rutile germanium oxide, migration of the antimony interstitial, path: the lowest for long-range travel, charge +3 | HSE06 (remark: a rival form or path lies close; not checked against measurements) | ΔP_min, lowest principal value of the transition-state elastic dipole tensor less the orientational average of the ground-state one (P > 0 for expansion): -20.8 eV | middle eigenvalue of ΔP = P_saddle − ⟨P_ground state⟩, with ⟨ ⟩ the average over orientations (positive for lattice expansion): 0.0 eV | highest principal value of the activation elastic dipole tensor (saddle point minus orientation-averaged ground state, positive for expansion): 14.2 eV